Task: estimate the r²SCAN+rVV10 result for a Ga atom (in a molecule with no bond to the surface; bonded to 3 C) of intact adsorbed GaEt3 on a-SiO₂ (4.1 Si-CH₃/nm²) (θ = 0.69 nm⁻²) (remark: one small patch, and a learned potential made the glass).
Answer: shortest Ga-C bond distance 1.98 Å, longest Ga-C bond distance 2.00 Å and perpendicular height above the outermost heavy atom of the adsorbate-free substrate 0.9 Å